Calculated properties

the reaction Al(Cp)* → Al* + (Cp)* on Al-terminated NiAl(100)
functional: harmonic transition-state theory on RPBE//rev-vdW-DF2
remark: the barrier may be far too high, as the path may not begin at the reactant's lowest pose
common logarithm of the rate constant of the back reaction in s⁻¹ per site, at 300 °C and unit coverages: -0.9
log10 of the reaction probability per incident gas molecule at 300 °C: 0.0

amorphous SiO2 with 1.4 free OH per nm², one impact of a neutral 50 eV Ar atom, incident at 55° from the normal, on a line that passes 1.36 Å from O 3.6 Å below the top and 1.60 Å from O 4.2 Å below the top, slab at 0 K, at the moment of the greatest force on the projectile
functional: r2SCAN+rVV10 on r2SCAN geometries
remark: not checked against measurements; one trajectory, not a mean; a learned potential made the glass
potential energy with respect to the substrate at rest and the projectile at infinite separation: 20.45 eV

reconstructed clean monoclinic HfO2(001) after replacing O with S at a density of 8.5 per nm², recoil ejection of HfS from the surface, outward-normal kick to the whole HfS group incl. shared ligands, 2 Hf-O, 3 Hf-S and 1 S-Hf bonds to the surface, Hf 1.38 Å below the highest atom, 1.06 nm² cell, 0 K
functional: DFT (r2SCAN)
pre-recoil average Bader net charge of the hafnium atoms bonded to it: 2.38 e
pre-recoil average Bader net charge of the oxygen atoms bonded to it: -1.33 e
pre-recoil average Bader net charge of the sulfur atoms bonded to it: -1.10 e

P63mc AlN containing 3.0×10²¹ cm⁻³ of S_N substitutional defects (6.25% of N sites), periodic neutral impurities, r2SCAN lattice of the undoped host, spin-orbit coupling neglected
functional: DFT (r2SCAN)
remark: not checked against measurements
ΔE_VBM (doped minus undoped, host cores aligned): -0.058 eV
remaining spectral weight at the top of the valence band: 96 %
S share of the VB edge: 6.5 %
minority-spin VBM minus majority-spin VBM: 0.028 eV

ZnO, Cu incorporated on the Zn sublattice next to a missing O atom, μ_tot(q = +1) = 0 μB, μ_tot(q = 0) = 1 μB
functional: DD-r2SCAN
remark: a lower electronic state was found; one charge is never the lowest (negative U); one vibration describes it poorly; such values missed their lab check
mean number of phonons emitted (Huang–Rhys factor) on relaxing in charge state +1 from the charge 0 geometry: 180
effective vibrational energy ħΩ of the charge +1 state along the +1/0 configuration coordinate: 13 meV
effective vibrational energy ħΩ of the charge 0 state along the +1/0 configuration coordinate: 20 meV

S_Si defect 0.4 Å beneath the Sc-terminated (010) surface of ScSi, cell axes ordered c < a < b, S displaced from the lattice site after relaxation
functional: r2SCAN+rVV10 on rescaled rev-vdW-DF2 geometries
remark: the same calculation in rev-vdW-DF2 missed its lab check on pure metals; reference state: run without spin, though it may be magnetic
energy of segregation from the corresponding site 5.4 Å deep to this site (negative if favorable): -1.37 eV

N solute atom at the [001] symmetric tilt Σ5 (210) grain boundary in face-centred cubic Au, preferred segregation site, areal solute density 1/0.76 nm⁻²
functional: DFT (r2SCAN)
d_min(N-Au) at the N solute: 2.07 Å
N solute charge from Bader analysis: -0.77 e
Voronoi atomic volume of segregated N: 13.7 Å³

CH3CH(CH3)NH* on Al/Cu-terminated η2-CuAl(001), Miller indices in the b < c < a setting
functional: rev-vdW-DF2
total net Bader charge summed over the adsorbate atoms: -0.87 e
ΔΦ upon adsorption (1 adsorbate per 1.23 nm²): -0.44 eV
wavenumber of the stiffest harmonic adsorbate mode: 3265 cm-1

c-BAs, interstitial Pt atom
functional: DFT (r2SCAN)
r_min(Pt–B), charge state q = +2: 1.97 Å
r_min(Pt–B), charge state q = +1: 2.02 Å
r_min(Pt–B), charge state q = 0: 2.05 Å

the gas-phase protolysis Rh(CH2CHCHCH2)Cp + CH3CH2OH → Rh(CH2CHCHCH2)(CH3CH2O) + CpH
functional: r2SCAN-D4//ωB97X-D3(BJ)
remark: the same calculation in ωB97M-V missed its lab check on activation energies; the saddle lies below the separated products
activation enthalpy at 298 K relative to the separated reactants on the singlet surface: 104.4 kJ mol⁻¹

4H-SiC (P6_3mc), Si-on-C antisite defect next to Ti incorporated on the Si sublattice, 4H polytype, charge +3, spin 1/2, on the quasi-cubic site of C and the quasi-cubic site of Si, about Cs symmetry, nucleus: Si with 4 C at 1.85 to 1.92 Å, 2.81 Å from the atom with the most spin, mean of 2 alike
functional: PBEsol on HSE06 geometries
remark: the ground state is unsure; the isotropic part lacks core polarization
²⁹Si Fermi contact term: -11.7 MHz
anisotropic ²⁹Si hyperfine constant b (A∥ = a + 2b): -0.42 MHz

Nb monomer at a close-packed step on Ni(100)
functional: RPBE
remark: the same calculation in r2SCAN+rVV10 missed its lab check on metal adatoms; one such structure, met by chance
adsorption energy relative to the gas-phase atom after incorporation into or restructuring of the surface: -6.584 eV

amorphous In-Ga-Zn-O (In:Ga:Zn = 2:1:3), O atom (bonded to 2 In and 2 Zn; 3.46 Å from the defect) at an O vacancy (charge 0; the missing O was bonded to 2 In, 1 Ga and 1 Zn; nearest metals In at 1.7 Å, Zn at 1.9 Å, Ga at 2.1 Å, In at 2.7 Å and Zn at 3.7 Å)
functional: DFT (r2SCAN)
remark: such values missed their lab check; a learned potential made the glass
¹⁷O C_Q: 3.21 MHz
η (EFG): 0.16

single Pb atom on free-standing ML 1H-MoSe2 with a pair of nearest-neighbour vacant Se columns, at the energy maximum along the penetration reaction coordinate
functional: r2SCAN+rVV10
perpendicular distance from the mid-plane of the sheet: 0.88 Å
Bader charge on the Pb atom: -0.05 e
μ_Pb (Hirshfeld): 0.01 μ_B
total spin magnetic moment: 0.0 μ_B
shortest Pb–Mo interatomic distance: 2.60 Å
ΔE_def(sheet): 2.80 eV

bare (100)-oriented TiC surface, ordered monolayer of the carboxylic acid C5H10O2 (R-COOH → RCOO* + ½ H2, R = butyl), Γ = 5.36 molecules nm⁻², 1/cell
functional: rev-vdW-DF2
remark: not checked against measurements
average reaction energy per adsorbate (uncoated surface and gas as reference, negative = favourable): -1.22 eV
area-normalized reaction energy with respect to the uncoated substrate and the vapor (negative values favorable): -6.5 eV/nm²
WF of the uncoated surface: 4.69 eV

gaseous InCl2(OtBu), name: (tert-butoxo)dichloroindium
functional: G0W0@ωB97X-D3(BJ)//ωB97X-D3(BJ)
remark: not checked against measurements
ionisation energy of occupied level 14, counted from the highest, degenerate levels grouped: 22.8 eV
ionisation energy of occupied level 15, counted from the highest, degenerate levels grouped: 24.1 eV
ionisation energy of occupied level 16, counted from the highest, degenerate levels grouped: 24.6 eV
ionisation energy of occupied level 17, counted from the highest, degenerate levels grouped: 25.9 eV
ionisation energy of occupied level 18, counted from the highest, degenerate levels grouped: 26.0 eV
ionisation energy of occupied level 19, counted from the highest, degenerate levels grouped: 26.2 eV

InGaZnO4 (P2/m), N on O's site next to Sn on In's site, with its cations ordered, on the In site with 6 O neighbours at a mean 2.19 Å and the O site with 1 Ga + 3 In neighbours at a mean 2.15 Å, net spin 1 μB at charge +1 and 0 μB at charge 0
functional: DD-r2SCAN
remark: the pair isn't bound at some charges; such barriers missed their lab check, and real ones can be far lower
classical electron-capture energy barrier from the crossing of the configuration-coordinate curves, initial charge +1: 0.32 eV
Marcus activation energy for electron capture by the defect in charge state +1: 0.37 eV
classical hole capture barrier at charge 0 from the configuration coordinate diagram: 0.10 eV
Marcus barrier for hole capture in charge state 0: 0.06 eV

AlP (F-43m) with 6.25% of the Al atoms replaced by Sn (1.5×10²¹ cm⁻³), periodic neutral impurities, r2SCAN lattice of the undoped host, spin-orbit coupling neglected
functional: DFT (r2SCAN)
remark: the same calculation in HSE06 missed its lab check; the Fermi level is uncertain
EF − EV: 2.371 eV

Co on the Ni site at the (011) twin boundary in MnP-type NiSi, solute concentration per unit boundary area: 1.51 nm⁻²
functional: DFT (r2SCAN)
remark: the solute's site lies off the boundary plane
minimum Co–Si separation: 2.22 Å
minimum Co–Ni separation: 2.60 Å
Q_Bader of solute Co: -0.71 e
increase in normal expansion over the pure, solute-free grain boundary: -0.03 Å

gaseous AuCl3, name: gold trichloride
functional: binary-encounter-Bethe (BEB) theory on Hartree-Fock orbitals with an ωB97M-V threshold
remark: not checked against measurements
total EI cross section (12 eV): 0.101 Å²
total EI cross section (15 eV): 1.38 Å²

silicon (100)-(2×1) with a single chlorine on each dimer atom, etch step (*Si)2(*SiCl)SiCl + Cl(g) → (*Si)2SiCl2 + *SiCl• (Cl• breaking the Si-Si dimer bond; biaxially strained by -2%), A = 1.14 nm² per surface cell
functional: rev-vdW-DF2//r2SCAN+rVV10
remark: r2SCAN+rVV10 missed its lab check on barriers; a barrierless path may exist; its electronic state is in doubt; semilocal DFT tends to lower or remove radicals' barriers; the saddle may be that of another motion
Ea from an intermediate: 0.14 eV
overall activation barrier (maximum energy increase from any state to a subsequent one): 0.14 eV

reaction CCHCC* → CHCC* + C* on theta-CuAl2(101) with mixed Al/Cu termination
functional: rev-vdW-DF2
remark: not checked against measurements; the surface itself rearranges
surface reaction energy ΔE, each adsorbate in its own cell: -0.06 eV

zinc-blende AlAs (F-43m), C on As's site next to O on As's site, charge 0, Cs symmetry, local vibrational mode: the 6th highest of 12 found about its light atoms, mostly of atoms other than the defect's C and O
functional: DFT (r2SCAN)
remark: further local modes may be missing; may lie within the host's longitudinal optical band
harmonic wavenumber: 419 cm-1

gaseous Ti(OMe)3(AsH3), name: (arsine)trimethoxotitanium
functional: ωB97M-V//ωB97X-D3(BJ)
remark: not checked against measurements
adiabatic ionization potential: 5.37 eV

H-terminated Ge(111) (one H per surface Ge atom), ordered monolayer of the alkene C6H12 (Ge-H* + R-CH=CH2 → Ge-CH2CH2R*, R = butyl), Γ = 4.81 molecules nm⁻², 2/cell
functional: rev-vdW-DF2
number of gauche defects in the tails: 0 per cell
number of adsorbate–surface bonds averaged over the molecules: 1 per molecule
mean bond length between adsorbate C and surface Ge: 2.01 Å

amorphous ZrO2 on an amorphous Al2O3 substrate, Zr atom (bonded to 6 O at 2.07 to 2.29 Å; 2.1 Å from the defect's centre; 4.8 Å into the amorphous ZrO2 from the other interface) at an O vacancy (charge 0; 5.5 Å into the amorphous ZrO2 from the interface) in a stack
functional: HSE06 ΔSCF
remark: atoms' shifts narrowly missed their lab check; one small model of the interface
change in the same atom's Zr 3d binding energy on introducing the defect: -1.27 eV

bilayer of GaSe-type GaInS2 (S-In-Ga-S from the bottom) on GaSe in AbbA BaaB stacking, stacking listed bottom to top, anions in uppercase, layers strained to a common in-plane lattice constant
functional: r2SCAN+rVV10
remark: not checked against measurements
calculated band gap: 1.56 eV

amorphous In-Ga-Zn-O (In:Ga:Zn = 1:1:2), In atom (bonded to 6 O; 3.15 Å from the defect) at an O vacancy holding two H (charge 0; as two H on metals; the missing O was bonded to 1 Ga and 2 Zn; nearest metals Ga at 1.9 Å, Zn at 1.9 Å, Zn at 2.1 Å, Zn at 3.1 Å and Ga at 3.3 Å)
functional: HSE06 on r2SCAN geometries
remark: such values missed their lab check, which had only other elements; a learned potential made the glass; the sign means little, as η is near 1
C_Q(¹¹⁵In): 140 MHz

amorphous InGaO_x (In/Ga = 3/1), O atom (bonded to 1 In and 2 Ga at 1.93 to 2.04 Å), sample 5, generated by quenching, no defect introduced
functional: HSE06 on r2SCAN geometries
remark: such values missed their lab check; a learned potential made the glass
¹⁷O C_Q: 5.32 MHz

interstitially incorporated Rh in amorphous MgSiO3, charge state +3, ground-state site in each structural model, averaged over models
functional: DFT (r2SCAN)
remark: this method missed its lab check; a learned potential made the glass
nearest-neighbor distance of Rh: 1.98 Å

bare GaN(10-10), F atom (bonded to W; F-W 1.95 Å; one of 2 alike) of intact adsorbed WF6, coverage 1.01 per nm²
functional: r2SCAN ΔSCF on r2SCAN+rVV10 geometries
remark: its lab check passed, but had no case like this; partly dissociated, with a bond stretched by over 18%; less sure, as electrons probably drifted into a level that the hole pulls down
BE(F 1s) relative to E_vac of the surface prior to adsorption (single-line experimental calibration): 689.78 eV

amorphous GaZnO_x (Ga/Zn = 5/1), Ga atom (bonded to 4 O at 1.82 to 1.89 Å), sample 6, generated by quenching, no defect introduced
functional: DFT (r2SCAN)
remark: such values missed their lab check; a learned potential made the glass; the sign means little, as η is near 1
gallium-71 quadrupolar coupling C_Q: -14.1 MHz
η (EFG): 0.92